{"formula": "silicon carbodiimide nitride (Si2CN4)", "sg": "Aea2", "case": "point defect Mg_C", "xc": "r2SCAN", "remark": "this charge state isn't settled", "Mg site-projected magnetic moment inside the PAW augmentation sphere, defect charge +3 [μB]": 0.01, "Mg site-projected magnetic moment inside the PAW augmentation sphere, defect charge +1 [μB]": 0.00, "Mg site-projected magnetic moment inside the PAW augmentation sphere, defect charge -1 [μB]": 0.00}